PET-OMat-S (machine-learned potential) run on Al2PdRhFe2Ti2 (P-4m2, tetragonal) finished: Hill-averaged shear modulus G_H = 82.55 GPa, Young's modulus (Voigt–Reuss–Hill average) = 215.0 GPa, C11 = 298.3 GPa, C12 = 104.6 GPa, C13 = 141.0 GPa, C33 = 259.7 GPa
DFT-HSE06 run on Pb5SrTe6 (C2/m, monoclinic) finished: electron band mass = 0.17 mₑ
DFT-HSE06 run on Cu2ZnSi2 (C2/m), on the lattice of Ag2ZnSi2 finished: calculated band-gap energy = 0.0 eV
DFT-PBEsol run on Sr3Al2Cd4 (C2/m) finished: formation energy = -0.3 eV per atom
DFT-PBEsol run on NaBeAs (P63/mmc), +2% biaxial strain in the (10-10) plane finished: E_strained − E_unstrained = 4.247 meV atom⁻¹, average in-plane stress (σ_xx + σ_yy)/2 (tensile > 0) = 2.030 GPa
DFT (LDA) run on Ni3Co2W2 (Cmmm, orthorhombic), parallel spin configuration finished: V/N = 12 A^3/atom
optB86b-vdW run on Cu5Pt (P2/m, monoclinic) finished: calculated band-gap energy = 0.0 eV
HSE06+BSE run on BiLiO2 (P6_3/mmc, hexagonal) finished: binding energy of the first direct exciton = 0.526 eV, lowest bright exciton energy = 2.748 eV, strong-absorption onset (α = 10 μm⁻¹) = 2.759 eV, spectral reflectance at 589 nm = 19.79 %, refractive index at a wavelength of 589 nm = 2.603
DFT-HSE06 run on HfMg2GeO6 (R3, rhombohedral), +1.2% uniaxial strain parallel to [0001] finished: lattice parameter a = 5.112 Å, c = 13.98 Å, volumetric mass density = 6.228 g/cc, average nearest-neighbor distance ⟨d_NN⟩ = 1.952 Å, shortest O–X distance (X in the first shell) = 1.863 Å, distance from O to its farthest first-shell neighbor = 2.205 Å
r2SCAN+rVV10 run on ordered Ta0.5Nb0.5Zn3 (P4/mmm, tetragonal) finished: V/N = 15 A^3/atom
SevenNet-l3i5 (machine-learned potential) run on Ni5Ti (F-43m, cubic) finished: frequency of the lowest Γ-point optical mode (negative values denote imaginary frequencies) = 42.46 cm-1
MACE-MPA-0 (machine-learned potential) run on IrCoTa2Ge2 (Pmc2_1, orthorhombic), under biaxial strain of +2.4% in the (100) plane finished: V/N = 15 A^3/atom
r2SCAN+rVV10 run on C4H12F4O2S2Ge2 (P-1, triclinic), at 4.5 gigapascals finished: electron band mass = 0.98 mₑ
PET-MAD-S 1.6 (machine-learned potential) run on LuCaNaF6 (P3, trigonal) finished: bulk modulus B = 87 GPa
DFT-r2SCAN run on AlGa3PAs3 (Pmm2, orthorhombic) finished: volumetric mass density = 4.609 g/cc, average nearest-neighbor distance ⟨d_NN⟩ = 2.425 Å, lattice parameter a = 3.975 Å, unit-cell edge length b = 3.976 Å, c = 11.21 Å, ⟨d_NN⟩ (As site, 4-fold coordination) = 2.446 Å
DFT-r2SCAN run on VSrSb2 (R-3m, rhombohedral) finished: density of electronic states g(E) within roughly 0.2 eV on either side of the Fermi level = 0.650 states/eV per atom, Fermi velocity averaged over the Fermi surface = 3.171 10⁵ m/s, degree of spin polarisation around E_F = 60.12 %, maximum atom-resolved spin moment = 1.836 Bohr magnetons